Computed values

[PET-OMAD-S (machine-learned potential)] SrCd2Al3 in P6/mmm: C44 = 23.38 GPa, Poisson's ratio (Voigt–Reuss–Hill average) = 0.306, isotropic aggregate VP = 4.165 km s⁻¹, transverse elastic wave velocity in the polycrystal = 2.202 km s⁻¹, ΘD (elastic) = 261.6 K
[PET-MAD-S 1.6 (machine-learned potential)] V2AuCu in P4mm: C44 = 82.84 GPa, Poisson's ratio (Voigt–Reuss–Hill average) = 0.335
[PET-OMAD-S+D3(BJ) (machine-learned potential)] Zn3ScAlS6 in R3m: C44 = 23.47 GPa, Poisson's ratio (Voigt–Reuss–Hill average) = 0.354, isotropic aggregate VP = 5.472 km s⁻¹, transverse elastic wave velocity in the polycrystal = 2.600 km s⁻¹, ΘD (elastic) = 325.6 K
[PET-OMat-S (machine-learned potential)] CaScRh2 in P4/mmm: C44 = 36.27 GPa, Poisson's ratio (Voigt–Reuss–Hill average) = 0.314, isotropic aggregate VP = 4.593 km s⁻¹, transverse elastic wave velocity in the polycrystal = 2.390 km s⁻¹, ΘD (elastic) = 301.5 K